First-principles data

wurtzite-phase AlN(0001) capacitor with SrO-terminated SrNbO3(001) top and bottom electrodes shorted together, 8 cation layers thick, cubic perovskite SrNbO3 strained to match the film, single domain with abrupt interfaces by RPBE on r2SCAN+rVV10 geometries (remark: the same calculation in HSE06 missed its lab check; the electrode is strained by up to 5.7%; an electrode reconstructed; sensitive to spin) => n-type Schottky barrier with polarisation pointing away from the interface 3.40 eV, electron injection barrier at the electrode to which the polarization points 0.52 eV, EF − EV at the interface that the polarisation points away from 0.83 eV, hole barrier height for polarization directed toward the interface 3.71 eV
short-circuited Cu(111)/wurtzite Al0.75Y0.25N(0001)/Cu(111) capacitor, tFE = 8 cation layers, ordered alloy (minority-cation zigzag chains), Cu (fcc) strained to the FE, abrupt interfaces, single domain by LDA on r2SCAN+rVV10 geometries (remark: the same calculation in HSE06 missed its lab check) => n-type Schottky barrier with polarisation pointing away from the interface 1.27 eV, electron injection barrier at the electrode to which the polarization points 1.32 eV, EF − EV at the interface that the polarisation points away from 1.52 eV, hole barrier height for polarization directed toward the interface 1.47 eV
zero-bias MIM junction of FE Hf0.5Zr0.5O2(001) (Pca2_1) with W(110) on both sides, single-domain ordered alloy film of 8 cation planes at a biaxial strain of -1%, atomically sharp contacts to bcc tungsten strained to match it, polarization with respect to the cubic fluorite phase by r2SCAN+rVV10 (remark: the same calculation in HSE06 missed its lab check) => n-type Schottky barrier with polarisation pointing away from the interface 1.69 eV, electron injection barrier at the electrode to which the polarization points 1.91 eV, EF − EV at the interface that the polarisation points away from 2.95 eV, hole barrier height for polarization directed toward the interface 2.72 eV
MFM capacitor at 0 V (ferroelectric: tetragonal P4mm PbTiO3 (001), both electrodes: Pd (001)), 17 cation planes thick, ending in TiO2, fcc Pd strained to fit the film, abrupt single-domain model by r2SCAN+rVV10 (remark: the same calculation in HSE06 missed its lab check; carriers spilled into the film in r2SCAN+rVV10, so barriers and fields reflect a pinned band edge, not the interface) => n-type Schottky barrier with polarisation pointing away from the interface 1.05 eV, electron injection barrier at the electrode to which the polarization points -0.03 eV, EF − EV at the interface that the polarisation points away from 0.95 eV, hole barrier height for polarization directed toward the interface 2.03 eV
slab of hexagonal wurtzite GaN(0001) in contact on both sides with the (0001) surface of short-circuited zirconium electrodes, 8 cation planes thick, hcp Zr strained to fit the film, single domain by PBEsol on r2SCAN+rVV10 geometries (remark: the same calculation in HSE06 missed its lab check; an electrode reconstructed; an interface reacted; in GaN, electron barriers came out too high and hole barriers too low) => n-type Schottky barrier with polarisation pointing away from the interface 0.31 eV, electron injection barrier at the electrode to which the polarization points 1.49 eV, EF − EV at the interface that the polarisation points away from 1.57 eV, hole barrier height for polarization directed toward the interface 0.39 eV
MFM capacitor at 0 V (ferroelectric: tetragonal P4mm KNbO3 (001), both electrodes: Al (001)), 17 cation planes thick, ending in KO, fcc Al strained to fit the film, abrupt single-domain model by RPBE on r2SCAN+rVV10 geometries (remark: the same calculation in HSE06 missed its lab check; an electrode reconstructed; sensitive to the k-mesh; carriers spilled into the film in r2SCAN+rVV10, so barriers and fields reflect a pinned band edge, not the interface) => n-type Schottky barrier with polarisation pointing away from the interface -0.19 eV, electron injection barrier at the electrode to which the polarization points -0.44 eV, EF − EV at the interface that the polarisation points away from 1.82 eV, hole barrier height for polarization directed toward the interface 2.07 eV
zero-bias MIM junction of FE Hf0.5Zr0.5O2(001) (Pca2_1) with Al(111) on both sides, 8 cation layers thick, ordered alloy, fcc Al strained to match the film, abrupt interfaces, single domain, polarization relative to cubic fluorite by r2SCAN+rVV10 (remark: the same calculation in HSE06 missed its lab check; the electrode is strained by up to 6.9%) => n-type Schottky barrier with polarisation pointing away from the interface 1.48 eV, electron injection barrier at the electrode to which the polarization points 1.50 eV, EF − EV at the interface that the polarisation points away from 3.11 eV, hole barrier height for polarization directed toward the interface 3.09 eV
a shorted capacitor of polar (Pca21) Hf0.5Zr0.5O2 (001) between Mo(110) electrodes, 8 cation planes thick, ordered alloy, bcc Mo strained to fit the film, abrupt single-domain model, polarization counted from cubic fluorite, with 1/2 O removed for each outermost cation at its top interface, polarized toward the top interface by TASK on r2SCAN+rVV10 geometries (remark: the same calculation in HSE06 missed its lab check) => n-type Schottky barrier with polarisation pointing away from the interface 1.89 eV, electron injection barrier at the electrode to which the polarization points 1.21 eV, EF − EV at the interface that the polarisation points away from 3.45 eV, hole barrier height for polarization directed toward the interface 4.12 eV
zero-bias MIM junction of FE Hf0.5Zr0.5O2(111) (Pca2_1) with Ru(0001) on both sides, 6 cation planes thick, ordered alloy, hcp Ru strained to fit the film, abrupt single-domain model, polarization counted from cubic fluorite, with Ta in place of all the outermost cations and 1/2 O added for each outermost cation at its top interface, polarized toward the top interface by PBEsol on r2SCAN+rVV10 geometries (remark: the same calculation in HSE06 missed its lab check; the film became distorted at an interface) => n-type Schottky barrier with polarisation pointing away from the interface 1.46 eV, electron injection barrier at the electrode to which the polarization points 1.10 eV, EF − EV at the interface that the polarisation points away from 2.54 eV, hole barrier height for polarization directed toward the interface 2.90 eV
a shorted capacitor of polar (Pca21) Hf0.5Zr0.5O2 (111) between V-ended VN(111) electrodes, 6 cation planes thick, ordered alloy, rock-salt VN strained to fit the film, abrupt single-domain model, polarization counted from cubic fluorite by PBEsol on r2SCAN+rVV10 geometries (remark: the same calculation in HSE06 missed its lab check; the electrode is strained by up to 6.9%; an electrode reconstructed) => n-type Schottky barrier with polarisation pointing away from the interface 0.91 eV, electron injection barrier at the electrode to which the polarization points 0.81 eV, EF − EV at the interface that the polarisation points away from 3.14 eV, hole barrier height for polarization directed toward the interface 3.23 eV
a shorted capacitor of wurtzite Al0.67Sc0.33N (0001) between Pt(111) electrodes, 8 cation planes thick, ordered alloy with zigzag chains of the rarer cation, fcc Pt strained to fit the film, abrupt single-domain model, with 1/3 N added for each outermost cation at its top interface, polarized away from the top interface by LDA on r2SCAN+rVV10 geometries (remark: the same calculation in HSE06 missed its lab check) => n-type Schottky barrier with polarisation pointing away from the interface 1.87 eV, electron injection barrier at the electrode to which the polarization points 1.75 eV, EF − EV at the interface that the polarisation points away from 0.88 eV, hole barrier height for polarization directed toward the interface 1.01 eV
wurtzite-phase Al0.67Sc0.33N (0001) layer between two grounded N-terminated HfN (111) contacts, ferroelectric: 8 cation layers, single domain, ordering: zigzag minority-cation chains, electrodes: rock-salt HfN strained to the ferroelectric, interfaces: abrupt by HSE06 band edges on the r2SCAN+rVV10 line-up (remark: this method missed its lab check; an electrode reconstructed) => n-type Schottky barrier with polarisation pointing away from the interface 2.25 eV, electron injection barrier at the electrode to which the polarization points 1.42 eV, EF − EV at the interface that the polarisation points away from 1.79 eV, hole barrier height for polarization directed toward the interface 2.62 eV
short-circuited SrRuO3/BaTiO3/SrRuO3 (001) capacitor with a tetragonal P4mm film and RuO2-terminated electrodes, tFE = 17 cation layers, BaO-terminated, film strain εxx = εyy = -2%, cubic perovskite SrRuO3 strained to the FE lattice, sharp interfaces, single domain by TASK on r2SCAN+rVV10 geometries (remark: the same calculation in HSE06 missed its lab check; sensitive to spin; carriers spilled into the film in r2SCAN+rVV10, so barriers and fields reflect a pinned band edge, not the interface) => n-type Schottky barrier with polarisation pointing away from the interface 1.53 eV, electron injection barrier at the electrode to which the polarization points 0.09 eV, EF − EV at the interface that the polarisation points away from 1.13 eV, hole barrier height for polarization directed toward the interface 2.58 eV
Rh(111)/Pca2_1-Hf0.5Zr0.5O2(111)/Rh(111) junction in short circuit, 6 cation layers thick, ordered alloy, fcc Rh strained to match the film, abrupt interfaces, single domain, polarization relative to cubic fluorite by r2SCAN+rVV10 (remark: the same calculation in HSE06 missed its lab check) => n-type Schottky barrier with polarisation pointing away from the interface 2.06 eV, electron injection barrier at the electrode to which the polarization points 2.16 eV, EF − EV at the interface that the polarisation points away from 2.53 eV, hole barrier height for polarization directed toward the interface 2.43 eV
shorted capacitor of wurtzite Al0.67Sc0.33N (0001) on Pt(111) and under Al(111), 8 cation planes thick, ordered alloy with zigzag chains of the rarer cation, fcc Pt and fcc Al strained to fit the film, abrupt single-domain model, polarized toward the top interface by r2SCAN+rVV10 (remark: the same calculation in HSE06 missed its lab check) => n-type Schottky barrier with polarisation pointing away from the interface 1.73 eV, electron injection barrier at the electrode to which the polarization points 1.02 eV, EF − EV at the interface that the polarisation points away from 1.37 eV, hole barrier height for polarization directed toward the interface 2.09 eV
MFM capacitor at 0 V (ferroelectric: tetragonal P4mm BaTiO3 (001), both electrodes: Pt (001)), 9 cation planes thick, ending in BaO, fcc Pt strained to fit the film, abrupt single-domain model by TASK on r2SCAN+rVV10 geometries (remark: the same calculation in HSE06 missed its lab check; the film is so thin that its interfaces distort its middle) => n-type Schottky barrier with polarisation pointing away from the interface 0.78 eV, electron injection barrier at the electrode to which the polarization points 1.07 eV, EF − EV at the interface that the polarisation points away from 1.86 eV, hole barrier height for polarization directed toward the interface 1.57 eV
MFM capacitor at 0 V (ferroelectric: tetragonal P4mm PbTiO3 (001), both electrodes: Pt (001)), 17 cation planes thick, ending in TiO2, fcc Pt strained to fit the film, abrupt single-domain model, with Hf in place of all the outermost cations at its top interface, polarized away from the top interface by PBEsol with a finer k-mesh on r2SCAN+rVV10 geometries (remark: the same calculation in HSE06 missed its lab check) => n-type Schottky barrier with polarisation pointing away from the interface 0.44 eV, electron injection barrier at the electrode to which the polarization points 0.34 eV, EF − EV at the interface that the polarisation points away from 1.26 eV, hole barrier height for polarization directed toward the interface 1.36 eV
wurtzite-phase GaN (0001) layer between two grounded N-terminated ZrN (111) contacts, thickness 8 cation planes, B1-ZrN strained in plane to the ferroelectric, atomically sharp interfaces, monodomain by PBEsol on r2SCAN+rVV10 geometries (remark: the same calculation in HSE06 missed its lab check; carriers spilled into the film in r2SCAN+rVV10, so barriers and fields reflect a pinned band edge, not the interface; in GaN, electron barriers came out too high and hole barriers too low) => n-type Schottky barrier with polarisation pointing away from the interface -0.56 eV, electron injection barrier at the electrode to which the polarization points 0.54 eV, EF − EV at the interface that the polarisation points away from 2.46 eV, hole barrier height for polarization directed toward the interface 1.37 eV
short-circuited SrIrO3/PbTiO3/SrIrO3 (001) capacitor with a tetragonal P4mm film and SrO-terminated electrodes, TiO2-terminated film of 17 cation planes, cubic perovskite SrIrO3 electrodes coherently strained to the film, sharp interfaces, monodomain by HSE06 band edges on the r2SCAN+rVV10 line-up (remark: this method missed its lab check; carriers spilled into the film in r2SCAN+rVV10, so barriers and fields reflect a pinned band edge, not the interface) => n-type Schottky barrier with polarisation pointing away from the interface 1.89 eV, electron injection barrier at the electrode to which the polarization points 0.39 eV, EF − EV at the interface that the polarisation points away from 0.95 eV, hole barrier height for polarization directed toward the interface 2.46 eV
polar Pca2_1 HfO2(001) slab between the C faces of two TaC(111) electrodes shorted together, 8 cation planes thick, rock-salt TaC strained to fit the film, single domain, polarization counted from cubic fluorite by r2SCAN+rVV10 (remark: the same calculation in HSE06 missed its lab check; an electrode reconstructed; an interface reacted) => n-type Schottky barrier with polarisation pointing away from the interface 2.72 eV, electron injection barrier at the electrode to which the polarization points 3.17 eV, EF − EV at the interface that the polarisation points away from 2.37 eV, hole barrier height for polarization directed toward the interface 1.93 eV
a shorted capacitor of wurtzite GaN (0001) between Rh(111) electrodes, 8 cation planes thick, fcc Rh strained to fit the film, abrupt single-domain model by LDA on r2SCAN+rVV10 geometries (remark: the same calculation in HSE06 missed its lab check; in GaN, electron barriers came out too high and hole barriers too low) => n-type Schottky barrier with polarisation pointing away from the interface 1.04 eV, electron injection barrier at the electrode to which the polarization points 1.20 eV, EF − EV at the interface that the polarisation points away from 0.93 eV, hole barrier height for polarization directed toward the interface 0.76 eV
slab of hexagonal wurtzite AlN(0001) in contact on both sides with the (0001) surface of short-circuited rhenium electrodes, 8 cation planes thick, hcp Re strained to fit the film, abrupt single-domain model by LDA on r2SCAN+rVV10 geometries (remark: the same calculation in HSE06 missed its lab check) => n-type Schottky barrier with polarisation pointing away from the interface 2.21 eV, electron injection barrier at the electrode to which the polarization points 2.46 eV, EF − EV at the interface that the polarisation points away from 2.12 eV, hole barrier height for polarization directed toward the interface 1.87 eV
a shorted capacitor of polar (Pca21) Hf0.5Zr0.5O2 (001) between V(110) electrodes, 8 cation planes thick, ordered alloy, bcc V strained to fit the film, abrupt single-domain model, polarization counted from cubic fluorite by r2SCAN+rVV10 (remark: the same calculation in HSE06 missed its lab check) => n-type Schottky barrier with polarisation pointing away from the interface 1.08 eV, electron injection barrier at the electrode to which the polarization points 0.56 eV, EF − EV at the interface that the polarisation points away from 3.52 eV, hole barrier height for polarization directed toward the interface 4.04 eV
shorted capacitor of wurtzite Al0.67Sc0.33N (0001) on Ti-ended TiN(111) and under Al(111), 8 cation planes thick, ordered alloy with zigzag chains of the rarer cation, rock-salt TiN and fcc Al strained to fit the film, abrupt single-domain model, polarized away from the top interface by PBEsol with a finer k-mesh on r2SCAN+rVV10 geometries (remark: the same calculation in HSE06 missed its lab check; the bottom electrode is strained by up to 5.6%; an electrode reconstructed) => n-type Schottky barrier with polarisation pointing away from the interface 0.88 eV, electron injection barrier at the electrode to which the polarization points 1.54 eV, EF − EV at the interface that the polarisation points away from 2.09 eV, hole barrier height for polarization directed toward the interface 1.43 eV
Ni(111)/Pca2_1-Hf0.5Zr0.5O2(111)/Ni(111) junction in short circuit, 6 cation layers thick, ordered alloy, fcc Ni strained to match the film, abrupt interfaces, single domain, polarization relative to cubic fluorite by HSE06 band edges on the r2SCAN+rVV10 line-up (remark: this method missed its lab check) => n-type Schottky barrier with polarisation pointing away from the interface 1.98 eV, electron injection barrier at the electrode to which the polarization points 2.08 eV, EF − EV at the interface that the polarisation points away from 3.77 eV, hole barrier height for polarization directed toward the interface 3.67 eV
a shorted capacitor of polar (Pca21) Hf0.5Zr0.5O2 (001) between Re(0001) electrodes, 8 cation planes thick, ordered alloy, hcp Re strained to fit the film, abrupt single-domain model, polarization counted from cubic fluorite by PBEsol on r2SCAN+rVV10 geometries (remark: the same calculation in HSE06 missed its lab check; the electrode is strained by up to 5.5%) => n-type Schottky barrier with polarisation pointing away from the interface 1.43 eV, electron injection barrier at the electrode to which the polarization points 1.97 eV, EF − EV at the interface that the polarisation points away from 2.64 eV, hole barrier height for polarization directed toward the interface 2.10 eV
a shorted capacitor of polar (Pca21) ZrO2 (001) between Nb(110) electrodes, 8 cation planes thick, bcc Nb strained to fit the film, abrupt single-domain model, polarization counted from cubic fluorite by r2SCAN+rVV10 (remark: the same calculation in HSE06 missed its lab check) => n-type Schottky barrier with polarisation pointing away from the interface 0.98 eV, electron injection barrier at the electrode to which the polarization points 0.67 eV, EF − EV at the interface that the polarisation points away from 3.45 eV, hole barrier height for polarization directed toward the interface 3.76 eV
a shorted capacitor of tetragonal (P4mm) BaTiO3 (001) between Ir-ended IrAl(001) electrodes, 17 cation planes thick, ending in TiO2, CsCl-type IrAl strained to fit the film, abrupt single-domain model by HSE06 band edges on the r2SCAN+rVV10 line-up (remark: this method missed its lab check; the electrode is strained by up to 6.2%; carriers spilled into the film in r2SCAN+rVV10, so barriers and fields reflect a pinned band edge, not the interface) => n-type Schottky barrier with polarisation pointing away from the interface 0.66 eV, electron injection barrier at the electrode to which the polarization points 0.13 eV, EF − EV at the interface that the polarisation points away from 2.66 eV, hole barrier height for polarization directed toward the interface 3.19 eV
a shorted capacitor of wurtzite AlN (0001) between VN(110) electrodes, 8 cation planes thick, rock-salt VN strained to fit the film, abrupt single-domain model by PBEsol with a finer k-mesh on r2SCAN+rVV10 geometries (remark: the same calculation in HSE06 missed its lab check; the electrode is strained by up to 7.3%; an electrode reconstructed) => n-type Schottky barrier with polarisation pointing away from the interface 2.54 eV, electron injection barrier at the electrode to which the polarization points 2.08 eV, EF − EV at the interface that the polarisation points away from 1.67 eV, hole barrier height for polarization directed toward the interface 2.13 eV
wurtzite-phase Al0.75Y0.25N (0001) layer between two grounded N-terminated TaN (111) contacts, ferroelectric: 8 cation layers, single domain, ordering: zigzag minority-cation chains, electrodes: rock-salt TaN strained to the ferroelectric, interfaces: abrupt by RPBE on r2SCAN+rVV10 geometries (remark: the same calculation in HSE06 missed its lab check; the electrode is strained by up to 7.8%; an electrode reconstructed) => n-type Schottky barrier with polarisation pointing away from the interface 0.84 eV, electron injection barrier at the electrode to which the polarization points 1.11 eV, EF − EV at the interface that the polarisation points away from 1.97 eV, hole barrier height for polarization directed toward the interface 1.71 eV
a shorted capacitor of tetragonal (P42/nmc) ZrO2 (100) between W(110) electrodes, 8 cation planes thick, clamped to the polar phase's lattice, pseudocubic indices, fourfold axis in the plane along the polar phase's long axis, bcc W strained to fit the film, abrupt single-domain model by RPBE on r2SCAN+rVV10 geometries (remark: the same calculation in HSE06 missed its lab check) => conduction band offset from the electrode Fermi level, mean of both interfaces 0.74 eV, hole injection barrier averaged over the top and bottom electrodes 3.40 eV
short-circuited SrRuO3/PbTiO3/SrRuO3 (001) capacitor with a tetragonal P4mm film and SrO-terminated electrodes, 17 cation planes thick, ending in TiO2, cubic perovskite SrRuO3 strained to fit the film, abrupt single-domain model, with Sn in place of all the outermost cations at its top interface, polarized toward the top interface by spin-polarized r2SCAN+rVV10 on geometries relaxed without spin (remark: the same calculation in HSE06 missed its lab check; sensitive to spin; a band edge is near the Fermi level in r2SCAN+rVV10, so carriers may spill into the film) => n-type Schottky barrier with polarisation pointing away from the interface 1.11 eV, electron injection barrier at the electrode to which the polarization points -0.04 eV, EF − EV at the interface that the polarisation points away from 0.79 eV, hole barrier height for polarization directed toward the interface 1.94 eV